formula & symmetry & case & theory & surface energy per unit area [J m-2] \\
\hline
LuTaO4 & P2/c & (001) surface, 5.2 Å film & PET-MAD-S 1.6 (machine-learned potential) & 1.51 \\